Calculated properties

RhNbO4 (Cmmm) by r²SCAN => absorption of a small sphere in water (400 to 700 nm) 7.1 μm²/μm³, absorption of a small sphere in water (700 to 1350 nm) 2.4 μm²/μm³
ZrZn4 (Imma) by r²SCAN => interband ε2 (3 eV) 13, interband ε2 (5 eV) 12
Cu2Au4Ga (I4/mmm) by r²SCAN => mean interband ε2 from 800 to 2500 nm 39
PdSn4Se3 (Pm) by r²SCAN+rVV10 => mean Bader charge (Pd) -0.64 e, mean Bader charge (Sn) 0.82 e, mean Bader charge (Se) -0.89 e